DFT results

compound & symmetry & system & theory & remark & average rate of phonon scattering by defects at 1 THz from bond-stiffness changes alone [ns⁻¹] \\
\hline
β-Ga2O3 & C2/m & Ir on Ga's site, octahedral Ga site, neutral, 1e20 defects/cm³ & HSE06 (partly with r²SCAN force constants) + T-matrix and Boltzmann transport & the same calculation in r2SCAN missed its lab check; the longest shear waves are probably too slow & 0.12 \\